Within Stillinger-Weber (force field), Hg3Se2Te (space group P31m) is found to have an elastic modulus C44 of 15.41 GPa, a Poisson's ratio (Hill) of 0.343, a polycrystalline longitudinal sound velocity of 2.926 km s⁻¹, a S-wave velocity of the polycrystalline material of 1.431 km s⁻¹ and a θD^el of 154.2 K.

Within SevenNet-l3i5 (machine-learned potential), CoIrSi (space group P63/mmc) is found to have an elastic modulus C44 of 85.27 GPa, a Poisson's ratio (Hill) of 0.384, a polycrystalline longitudinal sound velocity of 5.470 km s⁻¹, a S-wave velocity of the polycrystalline material of 2.371 km s⁻¹ and a θD^el of 344.7 K.

Within PET-OMAD-S (machine-learned potential), Cu₂Pt₃ (space group R-3m, No. 166) is found to have an elastic modulus C44 of 50.56 GPa, a Poisson's ratio (Hill) of 0.342, a polycrystalline longitudinal sound velocity of 4.332 km s⁻¹, a S-wave velocity of the polycrystalline material of 2.123 km s⁻¹ and a θD^el of 296.6 K.

B2 RuTi was studied in AM05, where its elastic modulus C44 equals 94.51 GPa, its Poisson's ratio (Hill) equals 0.286, its polycrystalline longitudinal sound velocity equals 6.703 km s⁻¹, its S-wave velocity of the polycrystalline material equals 3.666 km s⁻¹ and its θD^el equals 504.3 K.